Computed values

rev-vdW-DF2 gives the band of the antisymmetric C-H stretch of CH3 bonded to O (the higher in wavenumber of 2 such; 3 modes per cell) at the reacting site after the step O-H* + O-Hf(OMe)3* → (O)2Hf(OMe)2* + MeOH (earlier: Hf(OMe)4 monomer binds at O-H and loses OMe as MeOH) on amorphous SiO2 surface carrying 4.1 × 10¹⁴ OH/cm² (cell covering 1.5 square nanometres) (remark: not checked against measurements; one small patch, and a learned potential made the glass; the product may have lower forms) an IR intensity per cell with the field normal to the surface of 17 km/mol.